Calculated properties

Calculations on CaN6 [P2_1/m] with PET-OMat-S (machine-learned potential) (remark: doubtful: the cell is unstable against strain in DFT) yield a bulk modulus B_0 of 20 GPa. In the lab, CaN6 (Fddd) shows a bulk modulus of 31 GPa. Calculations on Cu2TiSe2Te [Imm2] with PET-OMat-S (machine-learned potential) yield a mean atomic volume of 23.8 A^3/atom. With r²SCAN, we obtain for ordered Ba2Al0.5In0.5SnSb [Pm] a computed electronic band gap of 0.00 eV. With SevenNet-l3i5 (machine-learned potential), we obtain for Cs2AgIrCl6 [Fm-3m] (remark: without LO-TO splitting) a top zone-centre optical mode of 297 cm-1. Calculations on LiTiSe2 [P-3m1] (at 4 GPa) with LDA+SOC yield a computed electronic band gap of 0.00 eV. Calculations on MnNi15 [Pm-3m] with GGA-PBEsol yield a DOS within ~0.4 eV of E_F of 1.901 states/eV per atom, a spin polarisation in the vicinity of the Fermi level of -35.75 % and a maximum site-projected spin moment of 3.022 μB. With HSE06, we obtain for LiPd2In [Fm-3m] a mean atomic volume of 15.7 A^3/atom. Calculations on SnGe2 [C222_1] with r²SCAN yield a bulk modulus B_0 of 51 GPa. With r2SCAN+rVV10, we obtain for SnAt2 [P6_3mc] a hole effective mass (harmonic mean over directions) of 0.470 mₑ. With TPSSh, we obtain for Al7Sb5As2 [R3m] (-2% biaxial strain in the (0001) plane) a computed electronic band gap of 1.24 eV. With r2SCAN+rVV10, we obtain for Ti2Nb4Ni9 [P-1] (remark: doubtful: it includes the strain energy of another functional's geometry) an energy relative to the Cm ordering of 0.513 meV/atom. With PBEsol+DMFT, we obtain for CoMgGe [P4/nmm] (on the lattice of CoGaGe) a largest screened d-shell local moment in the paramagnetic phase of 0.219 μB, a largest equal-time local magnetic moment of any d shell of 1.326 μB and a quasi-particle mass in units of the bare band mass of 1.339. With WC, we obtain for HgInPb [C2/m] a computed electronic band gap of 0.00 eV. With GGA-PBEsol, we obtain for MnRhGa [Pnma] (remark: not the ground state) a polycrystalline longitudinal elastic wave velocity v_l of 4.966 km/s, a polycrystalline shear wave velocity of 2.582 km/s and a θ_D from the mean sound velocity of 363.3 K. With r²SCAN, we obtain for VCuTe2 [P2_1/m] a mean atomic volume of 23.0 A^3/atom. Calculations on cubic double perovskite barium zinc tungstate with r²SCAN yield an enthalpy of formation of -2.73 eV per atom. With r²SCAN, we obtain for CdHfF6 [Fm-3m] a unit cell dimension a of 8.426 Å, a density ρ of 4.496 g/cc and a mean nearest-neighbour distance of 2.018 Å. Calculations on Mn4Pt2ZnCu [C222] with PBEsol+DMFT yield a largest screened d-shell local moment in the paramagnetic phase of 3.679 μB and a largest equal-time local magnetic moment of any d shell of 3.808 μB. With rev-vdW-DF2, we obtain for Zr2TiVS8 [P-3m1] a mean atomic volume of 20.1 A^3/atom. Calculations on Mg4Ta2Ni3Pd3 [P4/mmm] with GGA-PBEsol yield a lowest optical phonon frequency at Γ (imaginary shown as negative) of 85.26 cm-1. With optB88-vdW, we obtain for Cu2Sb-type manganese aluminum germanide a DOS within ~0.2 eV of E_F of 0.547 states/eV per atom, a spin polarisation in the vicinity of the Fermi level of -53.72 % and a maximum site-projected spin moment of 1.735 μB. As measured, MnAlGe (P4/nmm) has an ordered moment of 1.7 μB (Cu2Sb type, for Mn, M(I) site). With GGA-PBEsol, we obtain for ordered AlP0.4As0.2Sb0.4 [Imm2] a computed electronic band gap of 0.78 eV. Calculations on MgCd2ZnTe4 [R3m] (-2.25% biaxial strain in the (0001) plane) with r²SCAN yield a unit cell dimension a of 4.435 Å, a unit cell dimension c of 90.83 Å, a density ρ of 5.311 g/cc, a mean nearest-neighbour distance of 2.735 Å, a minimum distance from Cd to its nearest neighbors of 2.787 Å and a maximum first-shell Cd–neighbour separation r_max of 2.824 Å. With HSE06, we obtain for ScRuIn5 [P4/mmm] a DOS within ~0.2 eV of E_F of 0.336 states/eV per atom, a modulus of rigidity (Hill average) of 39.99 GPa, a Hill-averaged Young's modulus of 103.4 GPa, a stiffness matrix element C11 of 147.1 GPa, a stiffness matrix element C12 of 40.48 GPa and a stiffness matrix element C13 of 62.80 GPa.